Calculated properties

monoclinic MnReB₈ (#10) (at the lattice parameters of MnFeB₈) was studied in HSE06, where its theoretical VBM–CBM gap equals 0.00 eV. hexagonal ZrCr₆Ge₆ (#191) ([0001] axis strained uniaxially by -2.25%) was studied in SCAN, where its theoretical VBM–CBM gap equals 0.00 eV. TiCoAgAl (I-4m2) was studied in r2SCAN-L, where its theoretical VBM–CBM gap equals 0.00 eV. monoclinic Ni₃AgSn₃ (#8) was studied in HSE12s, where its theoretical VBM–CBM gap equals 0.00 eV.